Calculated properties

| compound | symmetry | case | theory | result |
|---|---|---|---|---|
| Li$_2$MgZnH$_6$ | R3 | at a pressure of 6 GPa | DFT (r2SCAN) | calculated smallest valence-to-conduction band gap at the same k-point 3.553 eV |
| ZnWO4 | P2/c | -2.4% uniaxial strain along [001] | evGW0@r2SCAN | calculated smallest valence-to-conduction band gap at the same k-point 4.974 eV |
| CsKH2Cl4 | I422 | - | hybrid DFT (HSE06) | calculated smallest valence-to-conduction band gap at the same k-point 6.529 eV |
| Ra2AuInO4 | P4/mmm | +0.75% biaxial strain in the (110) plane | hybrid DFT (HSE06) | calculated smallest valence-to-conduction band gap at the same k-point 2.844 eV; E$_{strain}$ 1.153 meV per atom; direction-averaged in-plane stress σ$_{ip}$ (positive for tension) 1.292 GPa |